Calculated properties

## K1 Ni2 P2 Sb2 [Immm, No. 71]
GGA-PBEsol results
B0: 71 GPa

## As4 Sc5 Se1 [Immm, No. 71], neutral oxygen interstitial defect, relative to the pure elements, supercell of 30 atoms
MACE-MPA-0 (machine-learned potential) results
E_f: -2.00 eV

## Ag2 In4 Sc1 [P4/mmm, No. 123], zinc-for-indium substitution, 1 in every 16 substituted
GGA-PBEsol results
DOS near EF (about ±0.4 eV): 0.367 states/eV per atom

## C2 P2 Ti1 V3 [P3m1, No. 156], neutral vanadium-site vacancy (site 2 of 3), supercell of 32 atoms
r²SCAN results
DOS near EF (about ±0.4 eV): 0.398 states/eV per atom

## Ni4 O8 Sr1 [R-3m, No. 166], boron-for-oxygen substitution (site 1 of 2), 1 in every 16 substituted
GGA-PBEsol results
remark: doubtful
mean distance between the dopant and its 3 nearest neighbours: 1.380 Å
change in average atomic volume: 3.460 %

## Cr1 Cu3 Pt4 [C2/m, No. 12], nickel-for-copper substitution (next to 4 Cr and 8 Pt), 1 in every 12 substituted
HSE12s results
remark: doubtful: the average over energy may be far from the value at the Fermi level itself, and can even change the other way
spin polarisation near the Fermi level: 4.39 %

## B2 Co1 Ir1 Sc1 [I-4m2, No. 119], neutral boron-site vacancy, relative to the pure elements, supercell of 25 atoms
MACE-MPA-0 (machine-learned potential) results
E_f: 1.95 eV

## F6 K1 Rh1, slab model of the (11-20) surface, ca. 8 Å thick, outermost fluorine exchanged for chlorine
r²SCAN results
EA: 6.82 eV

## Cd1 In1 S1 Sb1 [R3m, No. 160], silver-for-cadmium substitution, 1 in every 7 substituted
HSE results
remark: doubtful: it includes the strain energy of another functional's geometry
energy of substitution: 1.02 eV

## Ga2 In1 Te3 [Cm, No. 8], nanosheet, 2 ML
HLE16 results
remark: doubtful
VBM depth below vacuum: 6.33 eV

## fergusonite lanthanum orthoniobate, iron-for-niobium substitution, 1 in every 4 substituted
DFT-LDA results
remark: doubtful: it includes the strain energy of another functional's geometry
energy of substitution: 7.17 eV

## Al2 Ge1 Se1 (110) surface [I-42d, No. 122], 10.1 Å thin film
r2SCAN+rVV10 results
VBM depth below vacuum: 5.22 eV

## Cs4TeHI [I4mm], (100) surface, 11.3 Å film
HSE results
VBM depth below vacuum: 3.05 eV

## Ca2AgGa3Al4 [P-4m2], neutral Ag-on-Ca antisite, 30-atom cell
HSE results
DOS near EF (about ±0.4 eV): 0.226 states/eV per atom

## Cr3 Ga1 Mn2 S8 [R-3m, No. 166], neutral chromium-site vacancy, supercell of 28 atoms
GGA-PBEsol results
average outward displacement of the defect's nearest neighbors: 0.113 Å
largest displacement magnitude among host-lattice atoms: 0.137 Å

## Ga1 Ir1 Mg1 Ti1 [F-43m, No. 216], tantalum-for-titanium substitution, 1 in every 16 substituted
GGA-PBEsol results
energy of substitution: 1.55 eV

## Mo2 Nb1 Ti1 [Fm-3m, No. 225], neutral titanium-site vacancy, relative to the pure elements, supercell of 32 atoms
SG4 results
remark: doubtful: it includes the strain energy of another functional's geometry
E_f: 4.02 eV

## silver aluminum diselenide (11-20) surface [P3m1, No. 156], 7.4 Å thin film
HSEsol results
VBM depth below vacuum: 6.46 eV

## C1 Cr1 Mo1 Si2 Y2 [Cm, No. 8], tungsten-for-chromium substitution, 1 in every 4 substituted
vdW-DF-cx results
DOS near EF (about ±0.4 eV): 0.401 states/eV per atom

## La3 P2 Pt3 (010) surface [Cmcm, No. 63], 11.0 Å thin film
r2SCAN+SOC results
DOS near EF (about ±0.2 eV): 0.473 states/eV per atom

## Ru2Ni3CuAl6 [P4mm], neutral Cu-on-Al antisite (site 1 of 6), 48-atom cell, from the pure elements
GGA-PBEsol results
remark: doubtful
E_f: 2.25 eV

## Mo6 Ta1 V1 [P4/mmm, No. 123]
r²SCAN results
DOS near EF (about ±0.4 eV): 0.496 states/eV per atom

## Cu1 Hf1 S3 Tl1 (110) surface [Cmcm, No. 63], 10.6 Å thin film
r²SCAN results
E_surf: 0.55 J/m^2

## Co2 Fe5 [R-3m, No. 166]
GGA-PBEsol results
enthalpy of formation: -0.02 eV atom⁻¹